We ran PBE on BaSr (Pm-3m, no. 221) and found that its volume per atom is 58.9 A^3/atom.